{"formula": "Ru3Cu2Al5", "sg": "P2/m, no. 10", "xc": "r²SCAN", "reflectance at 589 nm [%]": 52.19, "refractive index at 589 nm": 3.072, "extinction coefficient at 589 nm": 3.020, "refractive index at 193 nm": 2.386, "extinction coefficient at 193 nm": 1.955}
{"formula": "Ta4NbGa3", "sg": "I4/mmm, no. 139", "xc": "GGA-PBEsol", "reflectance at 589 nm [%]": 56.98, "refractive index at 589 nm": 3.441, "refractive index at 193 nm": 1.806, "extinction coefficient at 193 nm": 2.501}
{"formula": "LaY2RhPd2Si3", "sg": "Amm2, no. 38", "xc": "DFT-LDA", "formation energy [eV/atom]": -0.95}
{"formula": "HfNbN", "sg": "P4/nmm, no. 129", "xc": "GGA-PBEsol", "lowest optical phonon at the zone centre (negative if imaginary) [cm⁻¹]": 121.3}
{"formula": "La4GePTe2", "sg": "Cmmm, no. 65", "xc": "SOGGA", "remark": "doubtful: it includes the strain energy of another functional's geometry", "energy relative to the P2/m order [meV/atom]": 83.89}
{"formula": "GeC", "sg": "P3m1, no. 156", "case": "on the lattice of SiC", "xc": "WC", "density of states within about 0.2 eV of the Fermi level [states/eV per atom]": 0.239}
{"formula": "NaGaCr2O8", "sg": "C2/m, no. 12", "case": "+3.6% biaxial strain in the (100) plane, other dimensions held", "xc": "HSE", "calculated band gap [eV]": 3.65}
{"formula": "Mn3Hg3S4Te2", "sg": "P3m1, no. 156", "case": "on the lattice of Zn3Hg3S4Te2", "xc": "GGA-PBEsol", "net magnetic moment [μB/atom]": 1.22}